{"compound": "non-crystalline aluminum-yttrium (90 at.% Al and 10 at.% Y)", "method": "r2SCAN", "remark": "a learned potential made the glass; some cells are partly ordered", "mass density (ρ) [g/cc]": 3.05}
{"compound": "amorphous Sn62Ga26W12 oxide", "method": "r2SCAN+rVV10", "remark": "a learned potential made the glass", "mass density (ρ) [g/cc]": 6.22}
{"compound": "glassy hafnium zirconium oxynitride (Hf₀.₅₁Zr₀.₄₉O₁.₈₅₄N₀.₀₉₈)", "method": "r2SCAN+rVV10", "remark": "a learned potential made the glass", "mass density (ρ) [g/cc]": 7.529, "tensile modulus [GPa]": 152.673, "average coordination number of the cations": 6.466, "mean bond length ⟨d⟩ [Å]": 2.126, "formation energy [eV/atom]": -3.570}
{"compound": "glassy La₀.₇₉Zr₀.₂₁Ox", "method": "r2SCAN+rVV10", "remark": "a learned potential made the glass", "mass density (ρ) [g/cc]": 6.00}
{"compound": "amorphous Hf44Zr40Y16 oxide", "method": "r2SCAN+rVV10", "remark": "a learned potential made the glass", "mass density (ρ) [g/cc]": 7.24}
{"compound": "glassy SiZrGeOx (Si:Zr:Ge = 64:20:16)", "method": "r2SCAN+rVV10", "remark": "a learned potential made the glass", "mass density (ρ) [g/cc]": 3.033, "tensile modulus [GPa]": 68.926, "average coordination number of the cations": 4.325, "mean bond length ⟨d⟩ [Å]": 1.751, "formation energy [eV/atom]": -2.878}
{"compound": "glassy Se₀.₈₇As₀.₀₈S₀.₀₅", "method": "r2SCAN+rVV10", "remark": "a learned potential made the glass", "mass density (ρ) [g/cc]": 4.13}
{"compound": "glassy Ge₀.₅₄Nb₀.₄₆O₂.₂₃", "method": "r2SCAN+rVV10", "remark": "a learned potential made the glass", "mass density (ρ) [g/cc]": 3.720, "tensile modulus [GPa]": 49.264, "average coordination number of the cations": 4.590, "mean bond length ⟨d⟩ [Å]": 1.843, "formation energy [eV/atom]": -2.253}
{"compound": "glassy Sb₀.₄₇Te₀.₃₈Ge₀.₁₅", "method": "r2SCAN+rVV10", "remark": "a learned potential made the glass", "mass density (ρ) [g/cc]": 5.92}
{"compound": "glassy aluminum lanthanum oxynitride (Al₀.₅La₀.₅O₀.₆₁₄N₀.₅₉)", "method": "r2SCAN+rVV10", "remark": "a learned potential made the glass", "mass density (ρ) [g/cc]": 5.088, "tensile modulus [GPa]": 96.127, "average coordination number of the cations": 5.045, "mean bond length ⟨d⟩ [Å]": 2.250, "formation energy [eV/atom]": -2.426}
{"compound": "glassy Si₀.₃₉Ti₀.₃₁Nb₀.₃O₂.₁₅", "method": "r2SCAN+rVV10", "remark": "a learned potential made the glass", "mass density (ρ) [g/cc]": 3.27}
{"compound": "glassy Ti₀.₈₅Pb₀.₁₅Ox", "method": "r2SCAN+rVV10", "remark": "a learned potential made the glass", "mass density (ρ) [g/cc]": 4.84}
{"compound": "amorphous Hf52Ti26Zr22 oxide", "method": "r2SCAN+rVV10", "remark": "a learned potential made the glass", "mass density (ρ) [g/cc]": 7.23}
{"compound": "amorphous Si53Ca47 oxynitride with 37% N", "method": "r2SCAN+rVV10", "remark": "a learned potential made the glass", "mass density (ρ) [g/cc]": 2.95}
{"compound": "amorphous Zr42Hf32Si26 oxide", "method": "r2SCAN+rVV10", "remark": "a learned potential made the glass", "mass density (ρ) [g/cc]": 5.87}
{"compound": "amorphous W64Mo36", "method": "r2SCAN", "remark": "a learned potential made the glass; some cells are partly ordered", "mass density (ρ) [g/cc]": 15.4}